When ordered Ge₀.₅Si₀.₅O₂ (space group Cmmm) ((001) biaxial strain, ε = -1%) is calculated with rigid-ion Morse (force field), the energy relative to the unstrained cell is 2.721 meV/atom and the mean in-plane stress, positive in tension is -5.041 GPa.